{"formula": "C18H17NO3S", "sg": "P-1", "xc": "r2SCAN+rVV10", "conduction-band density-of-states effective mass [mₑ]": 6.3, "effective conduction band density of states (300 K) [cm^-3]": 3.9e+20, "gap to the next-higher conduction band [eV]": 0.01, "hole mass [mₑ]": 7.1, "hole density-of-states effective mass [mₑ]": 6.6, "N_v at 300 K [cm^-3]": 4.2e+20}
{"formula": "Rb2CoVS4", "sg": "Fddd", "xc": "r2SCAN+rVV10", "conduction-band density-of-states effective mass [mₑ]": 16, "effective conduction band density of states (300 K) [cm^-3]": 1.5e+21, "energy distance to the next-lowest conduction band with the same spin orientation [eV]": 0.00, "hole mass [mₑ]": 3.3, "hole density-of-states effective mass [mₑ]": 5.2, "N_v at 300 K [cm^-3]": 3e+20}
{"formula": "In2SnTeO8", "sg": "Cmmm", "xc": "DFT-r2SCAN", "conduction-band density-of-states effective mass [mₑ]": 0.23, "effective conduction band density of states (300 K) [cm^-3]": 2.8e+18, "gap to the next-higher conduction band [eV]": 4.03, "hole mass [mₑ]": 1.8, "hole density-of-states effective mass [mₑ]": 1.7, "N_v at 300 K [cm^-3]": 5.7e+19}
{"formula": "Rb2SeCl4", "sg": "I4/mmm", "xc": "r2SCAN+rVV10", "conduction-band density-of-states effective mass [mₑ]": 3.8, "effective conduction band density of states (300 K) [cm^-3]": 1.9e+20, "gap to the next-higher conduction band [eV]": 0.59, "hole mass [mₑ]": 12, "hole density-of-states effective mass [mₑ]": 17, "N_v at 300 K [cm^-3]": 1.7e+21}
{"formula": "C22H28Br2N4O2PdS2", "sg": "P-1", "xc": "r2SCAN+rVV10", "conduction-band density-of-states effective mass [mₑ]": 17, "effective conduction band density of states (300 K) [cm^-3]": 1.7e+21, "gap to the next-higher conduction band [eV]": 0.39, "hole mass [mₑ]": 8.1, "hole density-of-states effective mass [mₑ]": 9.5, "N_v at 300 K [cm^-3]": 7.4e+20}
{"formula": "LiTaFeGe", "sg": "F-43m", "xc": "DFT-r2SCAN", "conduction-band density-of-states effective mass [mₑ]": 0.94, "effective conduction band density of states (300 K) [cm^-3]": 2.3e+19, "gap to the next-higher conduction band [eV]": 0.28, "hole mass [mₑ]": 0.88, "hole density-of-states effective mass [mₑ]": 3.6, "N_v at 300 K [cm^-3]": 1.7e+20}
{"formula": "KCrP2SeS6", "sg": "C2", "xc": "r2SCAN+rVV10", "conduction-band density-of-states effective mass [mₑ]": 7.4, "effective conduction band density of states (300 K) [cm^-3]": 5e+20, "energy distance to the next-lowest conduction band with the same spin orientation [eV]": 0.05, "hole mass [mₑ]": 4.0, "hole density-of-states effective mass [mₑ]": 7.5, "N_v at 300 K [cm^-3]": 5.1e+20}
{"formula": "C5H12ClNO2", "sg": "P21", "xc": "r2SCAN+rVV10", "conduction-band density-of-states effective mass [mₑ]": 10, "effective conduction band density of states (300 K) [cm^-3]": 8.4e+20, "gap to the next-higher conduction band [eV]": 0.00, "hole mass [mₑ]": 8.9, "hole density-of-states effective mass [mₑ]": 14, "N_v at 300 K [cm^-3]": 1.3e+21}